BH$_{3}$/Ir(111), clean surface, not dissociated, surface concentration 0.98E14 cm-2 / RPBE (remark: at best metastable, as a reacted form is lower in r2SCAN+rVV10) / shortest adsorbate–surface B–Ir distance: 2.15 Å